At the r²SCAN-D4/SMD//B3LYP-D4 level, the aqueous cleavage of the P-O bond of PO(OH)2-OSi(OH)3 (a cluster model of phosphosilicate glass) by HF with H3O⁺ (3 further explicit waters, etchant at 1 mol/L, its parts already together, associative path) (remark: this method missed its lab check) shows a Gibbs free energy barrier at 25 °C (largest rise from the reactants or any preceding minimum) of 87.0 kJ/mol and a log10 of the Eyring rate constant per bond (s⁻¹) at 25 °C and 1 M preassociated etchant of -2.5.